Simulation summary

- SrY2Se4 in Pnma: r2SCAN+rVV10 bulk modulus 56 GPa
- Ba1 La5 Te8 in I$\bar{4}$, tetragonal: r2SCAN+rVV10 magnetic moment 0.0 μB per atom
- Rh2Ge in Pnma: r²SCAN magnetic moment 0.0 μB per atom
- As6 Ca5 Ga2 in Pbam, orthorhombic: r2SCAN+rVV10 magnetic moment 0.0 μB per atom
- Mo1 Si1 Zr1 in Pnma, orthorhombic: r²SCAN magnetic moment 0.0 μB per atom
- As1 Sb1 Sn1 Zn1 in Cc, monoclinic: r2SCANh magnetic moment 0.0 μB per atom
- MgV2O6 in Pnma: r²SCAN formation energy -2.6 eV per atom; vs expt.: MgV2O6 (C2/m): formation enthalpy = -2202 kJ/mol (298 K)
- Ag3 Sb1 Se4 in I$\bar{4}$2m, tetragonal: r2SCAN+rVV10 density 5.82 g/cm³, energy above competing phases 52 meV/atom, cohesive energy 3.01 eV/atom